HSE06 run on Rb₂CaZnF₆ (Fm-3m), S_F, substituted fraction x = 1/24 finished: calculated widest gap in the density of states around EF = 4.253 eV, calculated electronic gap between occupied and empty levels = 1.587 eV, net spin magnetisation per cell = 1 μ_B, maximum atom-resolved spin moment = 0.525 μ_B
CAM-B3LYP run on KBa₄Bi₃O (Fmmm) finished: calculated widest gap in the density of states around EF = 3.770 eV, calculated electronic gap between occupied and empty levels = 3.770 eV
PBEsol run on CSi₇ (C2/m), (100) facet, 7.5 Å thick finished: work function = 4.8 eV
PBEsol run on BaTeI (Immm) (remark: doubtful) finished: electron band mass = 0.31 m_e
r2SCAN+SOC run on Sc₃InN₂ (P6₃/mmc) (remark: doubtful) finished: DOS near EF (about ±0.4 eV) = 0.332 states/eV per atom
HSE06 run on Na₄GaI₅ (C2/m), (100) facet, 19.7 Å thick finished: calculated lowest direct bandgap = 3.685 eV
HSE06 run on CaMnF6 (Fm-3m) finished: atomic volume = 17 Å³ per atom
HSE06 run on K₂HfH₆ (P-62m), (10-10) facet, 21.7 Å thick finished: VBM depth below vacuum = 4.5 eV